- La3Ni6Zn5 (space group Immm): DFT (r2SCAN) interband ε2 (3 eV) 13, interband ε2 (5 eV) 5.6
- Zr4ZnAl (space group I422): DFT (r2SCAN) interband ε2 (0.5 eV) 88, interband ε2 (0.75 eV) 67, interband ε2 (1 eV) 48, interband ε2 (1.25 eV) 39, interband ε2 (1.5 eV) 28, interband ε2 (2 eV) 26